UReB4 in No. 10 by r²SCAN -> largest site-resolved magnetic moment 1.62 Bohr magnetons, spontaneous magnetization 0.00 T, abs(P(EF)) 0.00 %, E(lowest non-FM order) − E(FM) -29 meV per magnetic atom
Ti2Co9Al in No. 123 by r²SCAN -> largest site-resolved magnetic moment 1.52 Bohr magnetons, spontaneous magnetization 0.84 T, abs(P(EF)) 76 %
MnMoN2 in No. 194 by r²SCAN -> largest site-resolved magnetic moment 3.93 Bohr magnetons, spontaneous magnetization 0.00 T, E(lowest non-FM order) − E(FM) -169 meV per magnetic atom
MnAl2B in No. 47 by r²SCAN -> largest site-resolved magnetic moment 2.16 Bohr magnetons, spontaneous magnetization 0.00 T, abs(P(EF)) 0.00 %, E(lowest non-FM order) − E(FM) -77 meV per magnetic atom
GdHf16V(CN2)9N18 in No. 143 by r²SCAN (remark: the magnetic order is undecided) -> largest site-resolved magnetic moment 6.88 Bohr magnetons, spontaneous magnetization 0.10 T, E(lowest non-FM order) − E(FM) 0.0 meV per magnetic atom
La47Ni15ZnC in No. 8 by r²SCAN (remark: the magnetic order is undecided) -> largest site-resolved magnetic moment 0.12 Bohr magnetons, spontaneous magnetization 0.02 T, abs(P(EF)) 2 %
Fe6Ga2BC in No. 166 by r²SCAN -> largest site-resolved magnetic moment 2.38 Bohr magnetons, spontaneous magnetization 0.00 T, abs(P(EF)) 0.00 %, E(lowest non-FM order) − E(FM) -126 meV per magnetic atom
TaRh6Ga5 in No. 65 by r²SCAN (remark: the magnetic order is undecided) -> largest site-resolved magnetic moment 0.11 Bohr magnetons, spontaneous magnetization 0.05 T, abs(P(EF)) 3 %, E(lowest non-FM order) − E(FM) 1 meV per magnetic atom
Mn6B2C in No. 12 by r²SCAN (remark: the magnetic order is undecided) -> largest site-resolved magnetic moment 3.13 Bohr magnetons, spontaneous magnetization 0.43 T, abs(P(EF)) 18 %, E(lowest non-FM order) − E(FM) -59 meV per magnetic atom
RbWO3 in Fd-3m by r2SCAN+rVV10 -> largest site-resolved magnetic moment 0.47 Bohr magnetons, spontaneous magnetization 0.16 T, abs(P(EF)) 100 %, E(lowest non-FM order) − E(FM) 23 meV per magnetic atom
Ni2PtIrO8 in No. 65 by r2SCAN+U (remark: the magnetic order is undecided) -> largest site-resolved magnetic moment 1.59 Bohr magnetons, spontaneous magnetization 0.37 T, abs(P(EF)) 31 %, E(lowest non-FM order) − E(FM) 0.0 meV per magnetic atom
Rb2LiFeF6 in No. 225 by r2SCAN+U -> largest site-resolved magnetic moment 4.09 Bohr magnetons, spontaneous magnetization 0.00 T, E(lowest non-FM order) − E(FM) -1 meV per magnetic atom
NiPa2O6 in P321 by r2SCAN+U (remark: the magnetic order is undecided) -> largest site-resolved magnetic moment 1.70 Bohr magnetons, spontaneous magnetization 0.06 T, E(lowest non-FM order) − E(FM) 0.0 meV per magnetic atom
Ba6Sr21O26 in No. 225 by r²SCAN (remark: the magnetic order is undecided) -> largest site-resolved magnetic moment 0.03 Bohr magnetons, spontaneous magnetization 0.01 T, abs(P(EF)) 6 %
AcCuO3 in No. 221 by r2SCAN+U -> largest site-resolved magnetic moment 0.75 Bohr magnetons, spontaneous magnetization 0.00 T, E(lowest non-FM order) − E(FM) -119 meV per magnetic atom
ScCrV3MoO9 in No. 147 by HSE06 -> largest site-resolved magnetic moment 2.37 Bohr magnetons, spontaneous magnetization 0.00 T, E(lowest non-FM order) − E(FM) -85 meV per magnetic atom
Mg4Fe8SiO4(SO4)7F8 in P1 by r2SCAN+U -> largest site-resolved magnetic moment 3.85 Bohr magnetons, spontaneous magnetization 0.00 T, E(lowest non-FM order) − E(FM) -12 meV per magnetic atom
LiSr15(O2)16 in Cm by r2SCAN0 (remark: the magnetic order is undecided) -> largest site-resolved magnetic moment 0.24 Bohr magnetons, spontaneous magnetization 0.02 T
VCoSi in No. 62 by r²SCAN -> largest site-resolved magnetic moment 1.05 Bohr magnetons, spontaneous magnetization 0.00 T, E(lowest non-FM order) − E(FM) -29 meV per magnetic atom
EuAg15BeAl7B8O32 in No. 1 by r²SCAN (remark: the magnetic order is undecided) -> largest site-resolved magnetic moment 6.48 Bohr magnetons, spontaneous magnetization 0.11 T, E(lowest non-FM order) − E(FM) 0.0 meV per magnetic atom
manganese(II) fluoride in No. 141 by r2SCAN+U -> largest site-resolved magnetic moment 4.25 Bohr magnetons, spontaneous magnetization 0.00 T, E(lowest non-FM order) − E(FM) -13 meV per magnetic atom [expt.: MnF2 (rutile, P42/mnm): ordered moment 5 μB (for Mn)]
Ba3ScTi2O9 in No. 63 by r2SCAN+U -> largest site-resolved magnetic moment 0.44 Bohr magnetons, spontaneous magnetization 0.00 T, E(lowest non-FM order) − E(FM) -2 meV per magnetic atom
CuFeSiS4 in No. 82 by r²SCAN -> largest site-resolved magnetic moment 3.53 Bohr magnetons, spontaneous magnetization 0.00 T, E(lowest non-FM order) − E(FM) -63 meV per magnetic atom
ScCo7Ga16 in No. 12 by r²SCAN -> largest site-resolved magnetic moment 0.87 Bohr magnetons, spontaneous magnetization 0.11 T, abs(P(EF)) 48 %
cobalt monoboride in No. 63 by r²SCAN (remark: the magnetic order is undecided) -> largest site-resolved magnetic moment 0.24 Bohr magnetons, spontaneous magnetization 0.00 T, abs(P(EF)) 0.00 %, E(lowest non-FM order) − E(FM) -0.3 meV per magnetic atom
Y6Al2O in No. 225 by r²SCAN -> largest site-resolved magnetic moment 0.07 Bohr magnetons, spontaneous magnetization 0.00 T, abs(P(EF)) 0.00 %
Ba6SrCuSn8O24 in No. 25 by r2SCANh -> largest site-resolved magnetic moment 0.68 Bohr magnetons, spontaneous magnetization 0.00 T
Mg30CoFeO32 in No. 123 by r2SCAN+U (remark: the magnetic order is undecided) -> largest site-resolved magnetic moment 3.46 Bohr magnetons, spontaneous magnetization 0.02 T, E(lowest non-FM order) − E(FM) -1 meV per magnetic atom
CrTaO4 in P-421m by r²SCAN -> largest site-resolved magnetic moment 2.42 Bohr magnetons, spontaneous magnetization 0.00 T, E(lowest non-FM order) − E(FM) -2 meV per magnetic atom
W7O16 in No. 44 by r2SCAN+U -> largest site-resolved magnetic moment 1.35 Bohr magnetons, spontaneous magnetization 0.42 T, abs(P(EF)) 100 %, E(lowest non-FM order) − E(FM) 14 meV per magnetic atom
CaFe2Ni3 in No. 191 by r²SCAN -> largest site-resolved magnetic moment 3.00 Bohr magnetons, spontaneous magnetization 1.03 T, abs(P(EF)) 37 %, E(lowest non-FM order) − E(FM) 70 meV per magnetic atom
Ge4Ir4O5 in No. 2 by r²SCAN (remark: the magnetic order is undecided) -> largest site-resolved magnetic moment 0.32 Bohr magnetons, spontaneous magnetization 0.03 T, abs(P(EF)) 23 %, E(lowest non-FM order) − E(FM) 0.0 meV per magnetic atom